[r²SCAN] Zn12Co5La2 in R-3m: ħω_p = 3.00 eV, Fermi velocity vF (rms) = 3.67 ×10⁵ m/s, ρλ = 24.9 ×10⁻¹⁶ Ω m², lowest Drude plasma frequency = 2.83 eV, plasma frequency along the direction where it is highest = 3.33 eV, ρλ product along the best axis = 22.2 ×10⁻¹⁶ Ω m²
[r²SCAN] SrTl2F8 in C2/m: main component Vzz of the EFG tensor at Tl = 7.49 ×10²¹ V/m², Tl-site field-gradient asymmetry parameter = 0.11, main component Vzz of the EFG tensor at Sr = 4.21 ×10²¹ V/m², Sr-site field-gradient asymmetry parameter = 0.33, magnitude of CQ(Sr) = 31.0 MHz, Sr NQR frequency ν_NQR (highest line) = 5.13 MHz
[r²SCAN] ZnAuZr in Immm: imaginary part of the interband dielectric function at 0.5 eV = 46, imaginary part of the interband dielectric function at 0.75 eV = 30, imaginary part of the interband dielectric function at 1 eV = 31, imaginary part of the interband dielectric function at 1.25 eV = 34, imaginary part of the interband dielectric function at 1.5 eV = 31, imaginary part of the interband dielectric function at 2 eV = 25
[HSE] FeF3 in Pm-3m: calculated band-gap energy = 5.58 eV
[r²SCAN] Al2InAg2 in P4/mbm: main component Vzz of the EFG tensor at Ag = 6.60 ×10²¹ V/m², Ag-site field-gradient asymmetry parameter = 0.54, main component Vzz of the EFG tensor at In = -14.3 ×10²¹ V/m², In-site field-gradient asymmetry parameter = 0.00, magnitude of CQ(In) = 267 MHz, In NQR frequency ν_NQR (highest line) = 44.5 MHz
[r2SCAN+U] CoYLiF6 in P4_2nm: average Bader volume per Li atom = 3.1 Å3, average Bader volume per Y atom = 12.4 Å3, average Bader volume per Co atom = 9.3 Å3, average Bader volume per F atom = 14.9 Å3
[r2SCAN+rVV10] NaLaCdBr6 in P-31c: ab-plane hole mass = 16 mₑ, hole mass parallel to the c-axis = 2.0 mₑ
[r2SCAN+rVV10] NbTlK2Br8 in P-1: average K Bader charge = 0.85 e, average Tl Bader charge = 0.70 e, average Nb Bader charge = 2.16 e, average Br Bader charge = -0.57 e
[r²SCAN] Al3Ag7Ca2 in P2/m: bare Drude plasma energy = 5.60 eV, unscreened plasma energy (minimum over polarisation directions) = 4.40 eV, first (lowest) plasmon energy = 8.80 eV, localized surface plasmon resonance quality factor −ε1/ε2 at 633 nm = 1.3, solar-weighted absorptance of an optically thick sample = 27 %, visible light transmission (VLT) through a 10 nm film = 44 %
[r2SCAN+rVV10] La2(C3H2O6)3·6H2O in R32: nearest-neighbour bond length d(H–O) = 0.97 Å, nearest-neighbour bond length d(C–O) = 1.25 Å, nearest-neighbour bond length d(La–O) = 2.48 Å
[r²SCAN] Zn3Ba2 in Cmce: imaginary part of the interband dielectric function at 3 eV = 9.4, imaginary part of the interband dielectric function at 5 eV = 3.6
[r²SCAN] In3Rh2Ca2 in C2/m: ħω_p = 3.56 eV, Fermi velocity vF (rms) = 5.07 ×10⁵ m/s, ρλ = 21.2 ×10⁻¹⁶ Ω m², lowest Drude plasma frequency = 2.77 eV, plasma frequency along the direction where it is highest = 4.37 eV, ρλ product along the best axis = 14.9 ×10⁻¹⁶ Ω m²
[HSE] Mn2NiTe2 in Ibam: calculated Eg^dir = 1.10 eV, calculated band gap including spin-orbit coupling = 0.70 eV
[r2SCAN+U] InUCl6 in R-3: average volume per atom = 32.7 Å3/atom
[r²SCAN] PdPr2BaO5 in P4/mbm: average Ba Bader charge = 1.55 e, average Pr Bader charge = 2.15 e, average Pd Bader charge = 0.73 e, average O Bader charge = -1.32 e
[r²SCAN] Al4Zr5 in P6_3/mcm: nearest-neighbour bond length d(Zr–Al) = 2.85 Å, smallest zirconium–zirconium separation d_min = 2.90 Å
[r²SCAN] TiSnSe in P4/nmm: reflectivity (450 nm) = 54 %, reflectivity (550 nm) = 51 %, reflectivity (633 nm) = 49 %, reflectivity (650 nm) = 48 %
[r²SCAN] Zn2Pt5Hf in I4/mmm: magnitude of CQ(Zn) = 5.18 MHz, Zn NQR frequency ν_NQR (highest line) = 1.56 MHz
[r²SCAN] EuHg3 in P63/mmc: ρλ figure of merit along the worst transport axis = 15.9 ×10⁻¹⁶ Ω m²
[r²SCAN] PdTi2ZrN in P4/mmm: ρλ figure of merit along the worst transport axis = 16.3 ×10⁻¹⁶ Ω m²
[r²SCAN] RuCdAc2O6 in P2_1/c: average Cd Bader charge = 1.29 e, average Ac Bader charge = 2.28 e, average Ru Bader charge = 1.80 e, average O Bader charge = -1.28 e
[r²SCAN] Co2MnAl in P4/mmm: reflectivity (450 nm) = 51 %, reflectivity (550 nm) = 47 %, reflectivity (633 nm) = 47 %, reflectivity (650 nm) = 46 %
[r²SCAN] Cu4CaSr2O8 in Cmmm: small-sphere absorption in water over the 400–700 nm range = 34 μm²/μm³, small-sphere absorption in water over the 700–1350 nm range = 15 μm²/μm³
[r²SCAN] Na2S4O6·2H2O in C2: elastic modulus c46 = 0.6 GPa